DFT results

Ba₃Zn₂As₄ (C2/m) | r2SCAN+rVV10 | calculated density: 5.62 g/cc | E_hull (compound itself excluded from the hull): 3 meV atom⁻¹ | cohesive energy (E_coh): 3.54 eV atom⁻¹ | total density of states (TDOS) at EF: 0.09 per eV per atom
LaYOs4P4 (Cmmm) | r²SCAN | cell volume per atom: 17.0 Å^3/atom
K3CuO2 (Ibam) | r2SCAN+rVV10 | magnetic moment: 0.00 μB per atom
beta1-NiZn (P4/mmm) | r²SCAN | ΔHf: -0.25 eV atom⁻¹
Cs₂MoF₆ (P3̄m1) | PBE | calculated density: 4.28 g/cc | E_hull (compound itself excluded from the hull): -43 meV atom⁻¹ | cohesive energy (E_coh): 4.35 eV atom⁻¹
zirconium monoarsenide (Fm3̄m) | the RPA on formation and cohesion (on PBEsol's orbitals) (remark: from hcp Zr and grey As) | formation energy in the random phase approximation: -1.19 eV atom⁻¹
K₂NiF₅ (Immm) | r2SCAN+U | magnetic moment: 0.00 μB per atom
Ag₂Sn₂Te₃ (P3̄m1) | r2SCAN+rVV10 | cell volume per atom: 28.9 Å^3/atom
RbK₂AuSi₄ (Pmmn) | HSE06 | theoretical minimum direct band gap: 1.52 eV
U₃Sb₂As₃ (P2₁/m) | PBEsol | PBEsol band gap excluding f states (at the Hubbard-I valence): 0.0 eV
CrFeP₄ (P2/m) | r²SCAN | theoretical minimum direct band gap: 0.47 eV
NaVF3 (R3c) | r²SCAN | ΔHf: -3.02 eV atom⁻¹